DFT results

Compound; Case; Theory; Remark; Fermi level above the amorphous InGaZn4O7 VBM at which charge states +4 and +3 have equal formation energy [eV]
an O vacancy with added N near the interface of amorphous HfO2 on amorphous InGaZn4O7; 2.7 Å into the amorphous InGaZn4O7 from interface 1; HISS; "one site in one model; a metastable level in HSE06; the glass itself may hold the carrier; the defect moves or rebonds away from this site; includes a wider rearrangement of the stack; an unsure charge correction; its depth differs with its charge; the same calculation in HSE06 missed its lab check"; 3.00